First-principles data

1. SiGe(110) with a TlI(001) overlayer: r²SCAN+rVV10 work of separation per unit area 0.62 J m⁻², shortest interfacial contact distance 2.56 Å, interfacial dipole energy -0.84 eV